Calculated properties

Q: What does r2SCAN give for Be2V (space group P63/mmc) (on the lattice of Be2Mo)?
A: The average distance from each atom to its closest neighbor is 2.317 Å and the mean bond length between the V site and its 16 nearest neighbours is 2.633 Å.

Task: estimate the r2SCAN result for Ta2Nb2GeSi (space group P4mm) (on the lattice of Ta2Zr2GeSi).
Answer: average distance from each atom to its closest neighbor 2.690 Å and mean bond length between the Nb site and its 8 nearest neighbours 2.737 Å

Task: estimate the r2SCAN result for zinc-blende Si0.5Ge0.5 (+4.5% shear strain between [001] and [110]).
Answer: average distance from each atom to its closest neighbor 2.376 Å, shortest center-to-vertex distance in the Si coordination polyhedron 2.376 Å and maximum first-shell Si–neighbour separation r_max 2.427 Å

Q: What does r2SCAN give for Al2BP3 (space group I-4m2) (+2.25% shear strain between [110] and [001])?
A: The average distance from each atom to its closest neighbor is 2.199 Å, the shortest center-to-vertex distance in the B coordination polyhedron is 2.091 Å and the maximum first-shell B–neighbour separation r_max is 2.114 Å.

Task: estimate the HSE06+D3 result for 2H-WS2 (space group P63/mmc) (+1.12% shear strain between [11-20] and [0001]).
Answer: average distance from each atom to its closest neighbor 2.391 Å, shortest center-to-vertex distance in the S coordination polyhedron 2.391 Å and maximum first-shell S–neighbour separation r_max 2.391 Å

Q: What does PBEsol give for Fe2Zn2OSe3 (space group C222) (on the lattice of Fe2Zn2OTe3)?
A: The average distance from each atom to its closest neighbor is 2.337 Å and the mean bond length between the Se site and its 4 nearest neighbours is 2.499 Å.

Q: What does r2SCAN give for LaCuAl2Ga (space group I4mm) (+3% biaxial strain in the (001) plane, other dimensions held)?
A: The average distance from each atom to its closest neighbor is 2.636 Å, the shortest center-to-vertex distance in the Al coordination polyhedron is 2.496 Å and the maximum first-shell Al–neighbour separation r_max is 3.088 Å.

Q: What does r2SCAN give for Ca3YLu2Ni6 (space group Cmmm) (on the lattice of Ca3YLu2Rh6)?
A: The average distance from each atom to its closest neighbor is 2.838 Å and the mean bond length between the Ni site and its 14 nearest neighbours is 3.128 Å.

Task: estimate the r2SCAN result for wolframite-type MgWO4 (space group P2/c) (+1.12% shear strain between [100] and [010]).
Answer: average distance from each atom to its closest neighbor 1.870 Å, shortest center-to-vertex distance in the O coordination polyhedron 1.788 Å and maximum first-shell O–neighbour separation r_max 2.156 Å

Task: estimate the r2SCAN result for Ba2ZrTiN4 (space group I-4) (on the lattice of Ba2HfZrN4).
Answer: average distance from each atom to its closest neighbor 2.193 Å and mean bond length between the Ti site and its 4 nearest neighbours 1.955 Å

Task: estimate the r2SCAN result for SrCaZn2Cl8 (space group I-4) (+5.4% shear strain between [001] and [110]).
Answer: average distance from each atom to its closest neighbor 2.385 Å, shortest center-to-vertex distance in the Ca coordination polyhedron 2.835 Å and maximum first-shell Ca–neighbour separation r_max 3.113 Å

Task: estimate the r2SCAN result for Ni3Ge (space group P63/mmc) (+2.4% uniaxial strain along [1-100], other dimensions held).
Answer: average distance from each atom to its closest neighbor 2.495 Å, shortest center-to-vertex distance in the Ni coordination polyhedron 2.493 Å and maximum first-shell Ni–neighbour separation r_max 2.565 Å

Task: estimate the PBEsol result for La2CdO2 (space group I4/mmm) (on the lattice of La2ZnO2).
Answer: average distance from each atom to its closest neighbor 2.587 Å and mean bond length between the Cd site and its 22 nearest neighbours 3.787 Å

Q: What does r2SCAN give for Hf3RuCN3 (space group Pm-3m) (on the lattice of Hf3ZrCN3)?
A: The average distance from each atom to its closest neighbor is 2.285 Å and the mean bond length between the Ru site and its 6 nearest neighbours is 2.285 Å.

Task: estimate the PBEsol result for PtIrCu2 (space group Fm-3m) (on the lattice of PtAgCu2).
Answer: average distance from each atom to its closest neighbor 2.601 Å and mean bond length between the Ir site and its 8 nearest neighbours 2.601 Å

Task: estimate the r2SCAN result for GaAlN2 (space group Pmc21) (-3% biaxial strain in the (001) plane, other dimensions held).
Answer: average distance from each atom to its closest neighbor 1.861 Å, shortest center-to-vertex distance in the N coordination polyhedron 1.845 Å and maximum first-shell N–neighbour separation r_max 1.934 Å

Q: What does r2SCAN give for Ca2RhPt3 (space group R-3m) (+2.25% shear strain between [1-100] and [0001])?
A: The average distance from each atom to its closest neighbor is 2.825 Å, the shortest center-to-vertex distance in the Ca coordination polyhedron is 3.126 Å and the maximum first-shell Ca–neighbour separation r_max is 3.305 Å.

Task: estimate the r2SCAN result for ordered Rb2S0.5Se0.5 (space group P4/mmm) (on the lattice of K4SSe).
Answer: average distance from each atom to its closest neighbor 3.246 Å and mean bond length between the Rb site and its 10 nearest neighbours 3.571 Å

Task: estimate the PBEsol result for ZrSe (space group P4/nmm) (on the lattice of ZrS).
Answer: average distance from each atom to its closest neighbor 2.645 Å and mean bond length between the Se site and its 6 nearest neighbours 2.666 Å

Task: estimate the r2SCAN result for WZnAl2 (space group I-4m2) (+2% biaxial strain in the (001) plane, other dimensions held).
Answer: average distance from each atom to its closest neighbor 2.671 Å, shortest center-to-vertex distance in the W coordination polyhedron 2.671 Å and maximum first-shell W–neighbour separation r_max 2.835 Å

Task: estimate the r2SCAN result for Ga6P2AsSb3 (space group P3m1) (+3.6% uniaxial strain along [0001], other dimensions held).
Answer: average distance from each atom to its closest neighbor 2.514 Å, shortest center-to-vertex distance in the Ga coordination polyhedron 2.412 Å and maximum first-shell Ga–neighbour separation r_max 2.736 Å

Q: What does r2SCAN give for Ni2Ge2STe3 (space group R3m) (on the lattice of Pb2Ge2STe3)?
A: The average distance from each atom to its closest neighbor is 2.655 Å and the d_avg (Ni site to first-shell neighbours) is 2.671 Å.

Q: What does r2SCAN give for Mg2AsN3 (space group Cmc21) (on the lattice of Mg2SbN3)?
A: The average distance from each atom to its closest neighbor is 1.934 Å and the mean bond length between the As site and its 4 nearest neighbours is 1.859 Å.

Task: estimate the r2SCAN result for LiSrAs (space group P-6m2) (on the lattice of LiSrP).
Answer: average distance from each atom to its closest neighbor 2.735 Å and mean bond length between the As site and its 3 nearest neighbours 2.472 Å